Computed values

ZnCd₂Se₃ (zinc cadmium selenide) (space group I2₁2₁2₁) was studied in LDA (remark: doubtful: it includes the strain energy of another functional's geometry), where its mixing enthalpy with respect to P6222 ZnSe and P6222 CdSe equals 10.82 meV atom⁻¹.